First-principles data

- Cu3In2AlO6 in C2/m, +2% uniaxial strain along [100]: optB88-vdW ΔE vs. the undeformed cell 3.574 meV per atom, uniaxial tensile stress (negative in compression) 4.565 GPa
- cubic CaF2, uniaxial [001] strain of +1%, laterally clamped: DFT (PBE) ΔE vs. the undeformed cell 0.354 meV per atom, uniaxial tensile stress (negative in compression) 1.507 GPa